First-principles data

| compound | symmetry | theory | remark | E$_{f}$ [eV atom⁻¹] |
|---|---|---|---|---|
| trigonal VHfBa$_{2}$S$_{6}$ | P$\bar{3}$m1 | GGA-PBE | - | -1.7 |
| rhombohedral Pt$_{2}$Mn$_{3}$Fe$_{5}$ | R$\bar{3}$m | GGA-PBEsol | doubtful: it includes the strain energy of another functional's geometry | 0.1 |
| cubic ordered Ge$_{0.125}$Si$_{0.875}$ | P$\bar{4}$3m | GGA-PBE | - | 0.0 |
| rhombohedral ordered Hf$_{0.5}$Zr$_{0.5}$C | R$\bar{3}$m | LDA | - | -1.0 |